Calculated properties

Within rVV10, rhombohedral InSbGeTe₄ [R3m] (+2% (0001) biaxial strain) is found to have an elastic strain energy of 4.932 meV/atom and a mean in-plane normal stress in the tension-positive convention of 1.210 GPa.
Within DFT (PBEsol), tetragonal Rb₂CaBr₂I₂ [I4/mmm] is found to have a formation energy of -1.89 eV/atom.